Simulation summary

C<sub>4</sub>PbSi<sub>3</sub> (space group P3m1, no. 156), under uniaxial strain of +1.5% in the [11-20] direction | GW (G0W0@PBEsol) | computed smallest direct gap: 1.766 eV
MoNa<sub>2</sub>O<sub>4</sub> (space group Fd-3m, no. 227), under uniaxial strain of +0.5% in the [001] direction | rev-vdW-DF2 | computed smallest direct gap: 4.472 eV [lab value: unstrained MoNa2O4 (Fd-3m): optical gap 4.57 eV (absorption edge from [F(R)hv]^2 plot, UV-Vis diffuse reflectance)]